Calculated properties

When the reaction [C4H9S]* + ZnEt2 → Et* + [C4H9S]ZnEt (ZnEt2 = diethylzinc) at a full inhibitor layer of butanethiol (bound by BuSH + OH* → C4H9S* + H2O; 3.3 per nm²) on a-HfO2 with an OH site density of 6.7 sites/nm² (1.19 nm² cell, gas at 10 Pa) is calculated with transition-state theory on optB88-vdW//r2SCAN+rVV10 (remark: not checked against measurements; from a constrained structure, not a true saddle; one patch of a glass that a learned potential made; the constraint may raise the top; with estimated vibrations), the lg(k/s⁻¹) for the reaction starting from the adsorbed state, 250 °C is 5.2.

When the reaction [C4H9S]* + Ru(EtCp)2 → EtCp* + [C4H9S]Ru(EtCp) (Ru(EtCp)2 = bis(ethylcyclopentadienyl)ruthenium) at a full inhibitor layer of butanethiol (bound by BuSH → C4H9S* + H*; 0.7 per nm²) on amorphous SiO2 dried to 1.4 free OH per nm², with strained Si atoms exposed (1.45 nm² cell, gas at 10 Pa) is calculated with transition-state theory on ωB97M-V//r2SCAN+rVV10 (remark: not checked against measurements; from a constrained structure, not a true saddle; one patch of a glass that a learned potential made; the slab has a lower form; with estimated vibrations), the lg(k/s⁻¹) for the reaction starting from the adsorbed state, 250 °C is -22.7.

When the reaction HfCl4 → HfCl3* + Cl* at a full inhibitor layer of p-toluidine (bound by toluidine → C7H8N* + ½ H2; 4.0 per nm²) on clean Cu(111) surface (1.48 nm² cell, gas at 10 Pa) is calculated with transition-state theory on optB88-vdW//r2SCAN+rVV10 (remark: not checked against measurements; from a constrained structure, not a true saddle; the inhibitors move aside, over an unknown barrier; the top may be a constrained point on the way into the layer; with estimated vibrations), the lg(k/s⁻¹) for the reaction starting from the adsorbed state, 250 °C is 2.2.

We ran transition-state theory on rev-vdW-DF2//r2SCAN+rVV10 on the reaction HfI4 → HfI3* + I* at a full inhibitor layer of bis(dimethylamino)dimethylsilane (bound by SiMe2(NMe2)2 → SiC4H12N* + C2H6N*; 1.3 per nm²) on clean W(110) surface (1.48 nm² cell, gas at 10 Pa) (remark: not checked against measurements; from a constrained structure, not a true saddle; the inhibitors move aside, over an unknown barrier; the rate leaves out the wait in a deeper state, so may be far too fast; the top may be a constrained point on the way into the layer; with estimated vibrations) and found that its lg(k/s⁻¹) for the reaction starting from the adsorbed state, 250 °C is 0.4.

We ran transition-state theory on rev-vdW-DF2//r2SCAN+rVV10 on the reaction MoOCl4 → MoCl4* + O* on bare Ru(10-10) (0.92 nm² cell, gas at 10 Pa) (remark: this method missed its lab check on sticking probabilities; a bond of the adsorbed molecule is much longer than in the gas; a higher saddle may lie on the way; its electronic state is in doubt; r2SCAN+rVV10's magnetism here may be an artefact; with estimated vibrations) and found that its lg(k/s⁻¹) for the reaction starting from the adsorbed state, 250 °C is 7.6.

When the reaction Ru(CO)3(dmbd·H)* + H2 → RuH(CO)3(dmbd·H)* + H* (with that H on an atom that held the fragment) on TiN(111), with a full layer of O in the places of the next N, and H on one O in three, carrying the product of O-H* + Ru(dmbd)(CO)3 → O-Ru(CO)3(dmbd·H)* (0.93 nm² cell, gas at 10 Pa) is calculated with transition-state theory on rev-vdW-DF2//r2SCAN+rVV10 (remark: not checked against measurements; includes a rearrangement of the surface; with estimated vibrations), the lg(k/s⁻¹) for the reaction starting from the adsorbed state, 250 °C is 12.6.